Computed values

Compound & Symmetry & Case & Theory & Result \\
\hline
VMo2N3 & R32 & - & MS-PBEl & ΔE_f -0.50 eV per atom \\
AgCuIn2S4 & #121 & - & r2SCAN meta-GGA & ΔE_f -0.62 eV per atom \\
K2Mg2PBi & #99 & - & vdW-DF3-opt1 & calculated minimum direct band gap 0.691 eV \\
W3Rh5 & Amm2 & at 6 GPa & r2SCAN meta-GGA & V/N 14.1 A^3/atom \\